## amorphous Si$_{3}$N$_{4}$ surface with 4.3 NH$_{2}$ nm⁻² and 4.3 NH nm⁻², reaction N-H* + MoCl5 → N-MoCl4* + HCl at a full inhibitor layer of butylamine (bound by BuNH2 → C4H11N*; 1.7 per nm²), 1.16 nm² cell
optB88-vdW//r2SCAN+rVV10 results
remark: not checked against measurements; its edge-sharing tetrahedra may be unusually reactive; one patch of a glass that a learned potential made; the separated products may be too high; the slab has a lower form
reaction energy including product desorption, relative to the separated reactants: -1.35 eV

## elementary step AlH$_{2}$(hfac)* → hfac* + AlH$_{2}$* over Rh(111), hfac: hexafluoroacetylacetonate
rev-vdW-DF2 results
remark: this method puts whole depositions too far uphill; a bond is so stretched that an adsorbate may be little more than its pieces
reaction energy for separately adsorbed reactants and products: 0.69 eV

## surface reaction BH$_{2}$OH_ads → BH$_{2}$_ads + OH_ads over Ru(0001)
optB88-vdW//rev-vdW-DF2 results
remark: not checked against measurements
reaction energy for separately adsorbed reactants and products: 0.73 eV

## clean Si(001)-2×1 at an in-plane strain of +1.5%, reaction P (second layer) + Si (top layer) → P (top layer) + Si (second layer) (direct exchange between the top two layers; the two bonded atoms swap places directly, with no adatom or vacancy to help), 2.44 nm² cell
rev-vdW-DF2//r2SCAN+rVV10 results
remark: not checked against measurements; a bare dimer is flat rather than buckled in some state; on this stretched face a flat dimer may be lower
energy change of the reaction: -0.57 eV

## the reaction HCHO* → HCO* + H* on Al/Ni-terminated NiAl(110)
r2SCAN+rVV10//rev-vdW-DF2 results
remark: not checked against measurements
reaction energy for separately adsorbed reactants and products: 0.12 eV

## amorphous Al2O3 with 7.2 OH per nm², reaction [C4H9O3P]H* + MoO2Cl2 → [C4H9O3P]MoO2Cl* + HCl at a full inhibitor layer of butylphosphonic acid (bound by BuPO3H2 + OH* → PC4H10O3* + H2O; 5.4 per nm²), less one molecule per cell,, 1.11 nm² cell
ωB97M-V//r2SCAN+rVV10 results
remark: not checked against measurements; one patch of a glass that a learned potential made; the reference layer relaxed to a lower form; the slab has a lower form
reaction energy before product desorption, relative to the separated reactants: -0.50 eV
reaction energy including product desorption, relative to the separated reactants: -0.67 eV

## the reaction cyclo[C(C)CHCHCHCH]* → cyclo[C(C)CCHCHCH]* + H* on Ir(111)
RPBE//rev-vdW-DF2 results
remark: not checked against measurements
reaction energy for separately adsorbed reactants and products: 0.17 eV

## reaction Co(iPr-amd)2* + H* → Co(iPr-amd)* + HiPr-amd* on Co/Si-terminated CoSi(100), HiPr-amd: N,N'-diisopropylacetamidine, iPr-amd: N,N'-diisopropylacetamidinate
optB88-vdW//rev-vdW-DF2 results
remark: this method puts whole depositions too far uphill; close to its periodic image, so may depend on the cell's size
reaction energy for separately adsorbed reactants and products: -0.40 eV

## amorphous TiO$_{2}$ film surface with an areal OH density of 4.1/nm², reaction [C6H6N]* + HfCl4 → Cl* + [C6H6N]HfCl3 at a full inhibitor layer of aniline (bound by aniline + OH* → C6H6N* + H2O; 2.7 per nm²), less one molecule per cell,, 1.46 nm² cell
rev-vdW-DF2//r2SCAN+rVV10 results
remark: not checked against measurements; in the adsorbed product the ligand only bridges to the surface; one patch of a glass that a learned potential made
reaction energy before product desorption, relative to the separated reactants: -1.06 eV

## SiCl$_{2}$N(C(CH$_{3}$)(NCH$_{3}$))(CH$_{3}$)* → SiClN(C(CH$_{3}$)(NCH$_{3}$))(CH$_{3}$)* + Cl* on the Ru/Si-terminated (110) surface of CsCl-type RuSi
r2SCAN+rVV10//rev-vdW-DF2 results
remark: not checked against measurements
reaction energy for separately adsorbed reactants and products: 0.33 eV

## dissociation of adsorbed CHNH$_{2}$ into adsorbed CHNH and H on the Al/Co-terminated CoAl(110) surface
optB88-vdW//rev-vdW-DF2 results
remark: not checked against measurements
reaction energy for separately adsorbed reactants and products: -0.99 eV

## dissociation of BHN(C(CH$_{3}$)(NCH$_{3}$))(CH$_{3}$)* into Me-amd* and BH* on Ni(111), Me-amd: N,N'-dimethylacetamidinate
rev-vdW-DF2 results
remark: not checked against measurements
reaction energy for separately adsorbed reactants and products: 0.54 eV